Computed values

## amorphous InGaZnO4 (cooled at 3 K/ps), In atom (bonded to 5 O; 3.98 Å from the defect) at an O vacancy holding one H (charge -1; as H on metal; the missing O was bonded to 1 Ga and 2 Zn; nearest metals Ga at 1.8 Å, Zn at 2.0 Å, Zn at 2.7 Å, Ga at 3.0 Å and Ga at 3.3 Å)
r²SCAN results
remark: such values missed their lab check, which had only other elements; a learned potential made the glass; metals trap two of the electrons, and in HSE06 such forms are almost never as stable as charge +1; includes a lasting rearrangement of the glass
¹¹⁵In quadrupolar coupling constant C_Q: 92 MHz
η_Q: 0.62